1. cadmium tin phosphide chalcopyrite, Li atom occupying a Cd lattice site: r2SCAN+rVV10 with HSE06 band edges (0/-) acceptor level above the valence band 0.03 eV, (0/-) acceptor level below the conduction band 1.17 eV
2. W2O3(PO4)2 [Pnma], F on O's site, site 4c at 0.49 0.25 0.11: r2SCAN with HSE06 band edges (remark: further charges may be stable) (+/0) donor level above the valence band 3.06 eV, (+/0) donor level below the conduction band 0.90 eV
3. orthorhombic HgP<sub>2</sub> [Pna2<sub>1</sub>], C atom occupying a P lattice site, position 4a, x/a = 0.01, y/b = 0.73, z/c = 0.15: DFT-HSE06 (+/-) transition level above the valence band 0.29 eV, (+/-) transition level below the conduction band 1.63 eV
4. monoclinic calcium peroxide (CaO<sub>2</sub>) [C2/c], F atom occupying an O lattice site: DFT-HSE06 (+/0) donor level above the valence band 1.39 eV, (+/0) donor level below the conduction band 3.91 eV, (0/-) acceptor level above the valence band 1.94 eV, (0/-) acceptor level below the conduction band 3.36 eV
5. SrGa2Si2O8 [P21/c], Ga on Si's site, site 4e at 0.06 0.08 0.74: DFT-HSE06 (remark: further charges may be stable) (0/-) acceptor level above the valence band 1.32 eV, (0/-) acceptor level below the conduction band 4.65 eV
6. orthorhombic lanthanum selenite (La<sub>2</sub>(SeO<sub>3</sub>)<sub>3</sub>) [Pnma], N atom occupying an O lattice site, Wyckoff 8d, x = 0.07, y = 0.04, z = 0.85: r2SCAN with HSE06 band edges (remark: further charges may be stable) (3+/2+) triple donor level above the valence band 0.51 eV, (3+/2+) triple donor level below the conduction band 4.54 eV, (2+/+) double donor level above the valence band 1.02 eV, (2+/+) double donor level below the conduction band 4.03 eV, (+/-) transition level above the valence band 1.90 eV, (+/-) transition level below the conduction band 3.15 eV
7. zinc-blende GeSi, Si vacancy complexed with a P atom occupying a Si lattice site, alloy with ordered site occupancy: DFT-HSE06 (remark: P_Si–v_Si(+1) can rearrange into a lower defect; P_Si–v_Si can rearrange into a lower defect) (+/0) donor level above the valence band 0.06 eV, (+/0) donor level below the conduction band 1.03 eV
8. m-hafnia, Si atom occupying a Hf lattice site complexed with a Mg atom occupying a Hf lattice site: DFT-HSE06 (remark: the host may rearrange around Mg_Hf–Si_Hf(+1); a lower state of Mg_Hf–Si_Hf(+1) may be missing; the host may rearrange around Mg_Hf–Si_Hf(0)) (+/0) donor level above the valence band 0.73 eV, (+/0) donor level below the conduction band 4.96 eV
9. zinc-blende BeS [F-43m], interstitial Li: DFT-HSE06 (+/0) donor level above the valence band 3.99 eV, (+/0) donor level below the conduction band 0.10 eV
10. 2H-tungsten disulfide [P6<sub>3</sub>/mmc], S vacancy complexed with a Cl atom occupying a S lattice site: DFT-r2SCAN (+/0) donor level above the valence band 0.33 eV, (0/-) acceptor level above the valence band 0.97 eV
11. orthorhombic magnesium chromate (MgCrO<sub>4</sub>) [Cmcm], interstitial H atom: DD-RSH-CAM (+/0) donor level above the valence band 2.05 eV, (+/0) donor level below the conduction band 3.58 eV
12. β-PbO [Pbcm], Co on Pb's site: DFT-HSE06 (2+/+) double donor level above the valence band 0.18 eV, (2+/+) double donor level below the conduction band 2.78 eV, (+/0) donor level above the valence band 1.23 eV, (+/0) donor level below the conduction band 1.73 eV
13. calcium metagermanate perovskite [Pnma], interstitial H atom: r2SCAN with HSE06 band edges (+/0) donor level above the valence band 3.86 eV, (+/0) donor level below the conduction band 0.02 eV
14. ZnTe [F-43m], Zn vacancy: DFT-HSE06 (-/2-) double acceptor level above the valence band 0.59 eV, (-/2-) double acceptor level below the conduction band 1.73 eV
15. cubic Cd<sub>4</sub>SeTe<sub>3</sub> [P-43m], native Se interstitial: DFT-HSE06 (remark: further charges may be stable) (2+/0) transition level above the valence band 0.11 eV, (2+/0) transition level below the conduction band 1.34 eV
16. rhombohedral AlCdSbTe [R3m], Sb vacancy: DD-RSH-CAM (remark: further charges may be stable) (2-/3-) triple acceptor level above the valence band 1.74 eV, (2-/3-) triple acceptor level below the conduction band 0.23 eV